Calculated properties

copper hafnium titanium antimonide CuHfTiSb3 (No. 25) by LDA => atomic volume 19.8 Å³/atom
manganese gallium germanide MnGaGe (No. 129), (100)-plane biaxial strain: +0.5% by PBE => atomic volume 15.3 Å³/atom
WTiO4 (Pmmm), +3% biaxial strain in the (100) plane by PET-OMAD-S (machine-learned potential) => atomic volume 11.2 Å³/atom
CdMgSSe (No. 156) by PBEsol => atomic volume 25.3 Å³/atom
SnSi3 (P3m1) by PBE => atomic volume 24.0 Å³/atom
RhPtAl2 intermetallic (No. 123), (001)-plane biaxial strain: -1.5% by r²SCAN => atomic volume 13.6 Å³/atom
MgZnAl4O8 (F-43m), +2.4% biaxial strain in the (001) plane by rigid-ion Morse (force field) => atomic volume 9.5 Å³/atom
Au3Fe intermetallic (No. 12) by MACE-MPA-0 (machine-learned potential) => atomic volume 16.8 Å³/atom